Simulation summary

Task: estimate the transition-state theory on r²SCAN+rVV10 result for the reaction O-H* + HfCl4 → O-HfCl3* + HCl at a full inhibitor layer of butylphosphonic acid (bound by BuPO3H2 + OH* → PC4H10O3* + H2O; 3.4 per nm²) on amorphous SiO2 surface bearing 4.1 OH groups per nm² (10 Pa gas pressure, 1.45 nm² cell) (remark: not checked against measurements; an unconfirmed saddle; one patch of a glass that a learned potential made; the slab has a lower form; with estimated vibrations).
Answer: log10 of the prefactor of the reaction from the adsorbed state in s⁻¹ (250 °C) 12.3 and log10 of the rate constant of the reaction from the adsorbed state in s⁻¹ (250 °C) -11.4